First-principles data

* ZrTi2C3 (P-3m1), B substituting for C (next to 3 Ti and 3 Zr), 1 in 12: PBE mean density of states in a window of roughly ±0.4 eV centred on E_F 0.195 states/eV per atom